Computed values

## NdSb3Te6 (No. 11)
hybrid DFT (HSE06) results
remark: 4f levels left out
calculated band gap: 0.76 eV

## MgGeF6 (R-3)
hybrid DFT (HSE06) results
calculated band gap: 8.73 eV

## realgar (As4S4) (No. 14)
DD-r2SCANH with spin-orbit coupling results
calculated band gap: 2.88 eV
observed: band gap = 2.5 eV (realgar)

## Gd3Te4 (No. 139)
hybrid DFT (HSE06) results
calculated band gap: 0.00 eV

## Cl4GdNa (No. 2)
hybrid DFT (HSE06) results
calculated band gap: 5.79 eV

## orthorhombic BLaO3
hybrid DFT (HSE06) results
calculated band gap: 6.67 eV

## O3PbTi (No. 148)
HSE06+D3 results
calculated band gap: 2.99 eV

## B3Ca4LiN6 (No. 229)
hybrid DFT (HSE06) results
calculated band gap: 3.35 eV